Calculated properties

| compound | symmetry | theory | electronic density of states at the Fermi level N(EF) [per eV per atom] |
|---|---|---|---|
| Cr₂Te₂BrCl | Pmm2 | r2SCAN+rVV10 | 0.19 |
| Ca₂La₂Pd₃ | R-3m | r2SCAN meta-GGA | 0.71 |
| Zr₃NbSb | C2/m | r2SCAN meta-GGA | 0.97 |
| ScMgRh₂ | P4/mmm | r2SCAN meta-GGA | 0.35 |